{"compound": "MgTl2SiSe4", "space_group": "I-42m", "system": "+2% biaxial strain in the (001) plane, other dimensions held", "method": "CAM-B3LYP", "theoretical smallest direct gap [eV]": 3.654}
{"compound": "AgPbSeF", "space_group": "P4/nmm, no. 129", "method": "AM05", "theoretical smallest direct gap [eV]": 1.496}